Computed values

Ba2Nb4O15Sr3 (space group P3m1) by N12 (remark: doubtful: it includes the strain energy of another functional's geometry) => energy relative to the composition-weighted average of Ba5Nb4O15 and Sr5Nb4O15 in their P-3m1 forms 3.634 meV/atom